First-principles data

1. (101)-oriented α-cristobalite SiO₂ with a single-silanol surface concentration of 4.9 × 10¹⁴ cm⁻², surface O atom (bonded to Si, and to Ta of the adsorbate; 0.3 Å below the adsorbate-free surface's top heavy atom) beside the adsorbed product of the step O-TaCl4* + SiH4 → O-TaHCl3* + SiH3Cl (earlier: TaCl5 binds at O-H and loses Cl as HCl), 0.61 nm⁻² coverage: PBEsol ΔSCF on r²SCAN+rVV10 geometries (remark: its lab check passed, but had no case like this; the product may have lower forms) O 1s XPS binding energy referred to the vacuum level of the surface before adsorption and calibrated to a single measured peak 537.68 eV, oxygen 1s core-electron binding energy shift (ΔCEBE) from the same level in the substrate -0.26 eV